Computed values

DFT-PBEsol predicts that Ni2 Si2 Ti1 [Fmmm, no. 69] has a DOS within ~0.4 eV of EF of 0.679 states/eV per atom and a Γ-point frequency of the computational cell's topmost phonon branch of 557.6 cm⁻¹.
DFT-PBEsol gives Ca3 La3 Pd1 Pt2 Rh3 [C2, no. 5] (remark: doubtful: it relaxed to a cell whose proportions differ from the given one's by over 8%) a DOS within ~0.4 eV of EF of 0.383 states/eV per atom, a Γ-point frequency of the computational cell's topmost phonon branch of 196.9 cm⁻¹ and an energy of mixing ΔE_mix (reference states: CaLaRhPt and CaLaRhPd, both in space group Amm2) of -1.283 meV/atom.
DFT-PBEsol gives Ba8SbAs3 [Amm2] a DOS within ~0.4 eV of EF of 0.670 states/eV per atom, a Γ-point frequency of the computational cell's topmost phonon branch of 132.6 cm⁻¹ and an energy of mixing ΔE_mix (reference states: Ba2As and Ba2Sb, both in space group I4/mmm) of 7.932 meV/atom.
BEEF-vdW gives Al1 Y1 [Pm-3m, no. 221] a DOS within ~0.4 eV of EF of 0.443 states/eV per atom.
DFT-HSE06 predicts that N1 Ti1 Zn1 Zr1 [P2/m, no. 10] has a DOS within ~0.4 eV of EF of 0.385 states/eV per atom, a Voigt–Reuss–Hill shear modulus of 84.99 GPa, a Hill-averaged Young's modulus of 211.3 GPa, a Γ-point frequency of the computational cell's topmost phonon branch of 615.4 cm⁻¹, an energy of mixing ΔE_mix (reference states: Ti2ZnN and Zr2ZnN, both in space group R-3m) of 64.06 meV/atom and a Hill-averaged Poisson ratio of 0.243.
rev-vdW-DF2 predicts that La2Cu [Pnnm] has a DOS within ~0.4 eV of EF of 1.595 states/eV per atom.
PBEsol+D3(BJ) predicts that LaAgIn5 [P4/mmm] has a DOS within ~0.4 eV of EF of 0.413 states/eV per atom.
SCAN gives Au4 Rh5 [I4/mmm, no. 139] a DOS within ~0.4 eV of EF of 1.440 states/eV per atom.
v2-sregTM gives Ir1 Pt10 Rh1 [C2/m, no. 12] (+4.5% biaxial strain in the (001) plane, other dimensions held) a DOS within ~0.4 eV of EF of 1.664 states/eV per atom.
HSE06+D3(BJ) gives Pt2 S6 Se1 Te1 V2 [Cm, no. 8] a DOS within ~0.4 eV of EF of 0.069 states/eV per atom, a DOS spin polarization near EF of 33.90 % and a largest atomic spin magnetic moment of 1.161 μ_B.
SOGGA11 predicts that Co3Ir [P-6m2] has a DOS within ~0.4 eV of EF of 1.323 states/eV per atom, a DOS spin polarization near EF of -21.44 % and a largest atomic spin magnetic moment of 1.693 μ_B.
optB88-vdW predicts that C1 Lu8 Si5 [I-4, no. 82] has a DOS within ~0.4 eV of EF of 0.381 states/eV per atom.
DFT-HSE06 predicts that B4 Ca2 Pt2 Rh3 [Fmmm, no. 69] has a DOS within ~0.4 eV of EF of 0.228 states/eV per atom.
MS0 gives Ag2 In2 S3 Se1 [Pm, no. 6] a DOS within ~0.4 eV of EF of 0.058 states/eV per atom and an energy of mixing ΔE_mix (reference states: AgInS2 and AgInSe2, both in space group Pmn21) of 0.952 meV/atom.
DFT-r2SCAN gives Au1 In4 [Ccce, no. 68] a DOS within ~0.4 eV of EF of 0.376 states/eV per atom and a Γ-point frequency of the computational cell's topmost phonon branch of 140.0 cm⁻¹.
DFT-r2SCAN predicts that Au1 Pb1 Sb1 [F-43m, no. 216] (remark: doubtful) has a DOS within ~0.4 eV of EF of 0.273 states/eV per atom.
DFT-PBEsol predicts that MoP [P-6m2] has a DOS within ~0.4 eV of EF of 0.403 states/eV per atom, a Voigt–Reuss–Hill shear modulus of 144.8 GPa, a Hill-averaged Young's modulus of 361.2 GPa, a C11 of 364.7 GPa, a C12 of 133.3 GPa and a C13 of 166.7 GPa.
DFT-PBEsol predicts that HfZrMn2Fe2P4 [C222] has a DOS within ~0.4 eV of EF of 0.634 states/eV per atom, a Voigt–Reuss–Hill shear modulus of 117.3 GPa, a Hill-averaged Young's modulus of 299.2 GPa, a Γ-point frequency of the computational cell's topmost phonon branch of 476.2 cm⁻¹, an energy of mixing ΔE_mix (reference states: ZrMnFeP2 and HfMnFeP2, both in space group I-4m2) of 0.500 meV/atom and a Hill-averaged Poisson ratio of 0.276.
DFT-HSE06 predicts that Y6BiO12 [R-3] (-4.5% biaxial strain in the (11-20) plane, other dimensions held) has a DOS within ~0.4 eV of EF of 0.303 states/eV per atom, an elastic strain energy of 65.07 meV/atom and a direction-averaged in-plane stress σip (positive for tension) of -18.95 GPa.
optB88-vdW gives In3 Mg2 Pd2 Sr1 [Cm, no. 8] a DOS within ~0.4 eV of EF of 0.446 states/eV per atom.
DFT (LDA) gives MnCo3Se4 [P-43m] a DOS within ~0.4 eV of EF of 0.959 states/eV per atom, a DOS spin polarization near EF of -3.20 % and a largest atomic spin magnetic moment of 0.464 μ_B.
DFT (LDA) predicts that molybdenum monoarsenide [P-6m2, no. 187] has a DOS within ~0.4 eV of EF of 0.465 states/eV per atom.
r2SCAN+rVV10 gives As1 Sn1 Te2 Ti2 [P-4m2, no. 115] a DOS within ~0.4 eV of EF of 0.578 states/eV per atom.
DFT-PBEsol gives La2 Sb1 Se1 [C2/m, no. 12] a DOS within ~0.4 eV of EF of 0.461 states/eV per atom.
LDA (VWN) predicts that N6 Nb4 V1 Zr1 [R3, no. 146] has a DOS within ~0.4 eV of EF of 0.333 states/eV per atom.
PBEsol+SOC predicts that LaCo2As2 [Fmmm] has a DOS within ~0.4 eV of EF of 0.732 states/eV per atom, a largest atomic spin magnetic moment of 0.808 μ_B and a maximum magnitude of the site-projected orbital moment of 0.056 μ_B.
optPBE-vdW predicts that Ge1 P1 Te2 Y4 [P2/m, no. 10] has a DOS within ~0.4 eV of EF of 0.296 states/eV per atom.
r2SCAN+D3(BJ) gives TaWSe3S [Pm] a DOS within ~0.4 eV of EF of 0.464 states/eV per atom and a Γ-point frequency of the computational cell's topmost phonon branch of 367.8 cm⁻¹.
DFT-PBEsol predicts that Cr1 Mo1 Ta4 Ti4 [P-1, no. 2] has a DOS within ~0.4 eV of EF of 1.279 states/eV per atom, a Voigt–Reuss–Hill shear modulus of 55.66 GPa, a Hill-averaged Young's modulus of 150.6 GPa, a Γ-point frequency of the computational cell's topmost phonon branch of 250.8 cm⁻¹, an energy of mixing ΔE_mix (reference states: Ti2Ta2Mo and Ti2Ta2Cr, both in space group C2/m) of 5.293 meV/atom and a Hill-averaged Poisson ratio of 0.353.
DFT-HSE06 predicts that Hf2 N6 Ti3 V1 [P-3m1, no. 164] has a DOS within ~0.4 eV of EF of 0.362 states/eV per atom.
AM05 gives Cu1 O6 Pb4 Zn1 [C2/m, no. 12] (remark: doubtful: the run may have ended in a false, metastable or unconverged electronic or spin state) a DOS within ~0.4 eV of EF of 0.242 states/eV per atom and a largest atomic spin magnetic moment of 0.000 μ_B.
BEEF-vdW predicts that TaMo3Se7Te [P3m1] (at 3 GPa) has a DOS within ~0.4 eV of EF of 0.262 states/eV per atom.